Calculated properties

Q: What does GW (G0W0@r2SCAN) give for orthorhombic dipotassium trisulfide (K2S3) in Cmc2_1 (uniaxial strain ∥ [100]: +2.4%)?
A: The computed bandgap energy is 3.22 eV.

Q: What does PBEsol give for monoclinic Hg2Pb3S2Te3 in Cm (+1.6% axial strain along [010] at fixed cross-section) (remark: doubtful)?
A: The distance from Te to its farthest first-shell neighbor is 3.190 angstrom.

Task: estimate the HSE06 result for hexagonal calcium monoselenide (CaSe) in P6_3/mmc.
Answer: computed lowest direct bandgap 2.671 eV
In the lab, CaSe (NaCl type, Fm-3m) shows a smallest direct gap of 4.9 eV (single crystal, 2 K, direct gap at X point).

Q: What does LDA give for cubic Ti2U in Fd-3m?
A: The density of states within about 0.2 eV of the Fermi energy is 2.175 states/eV per atom.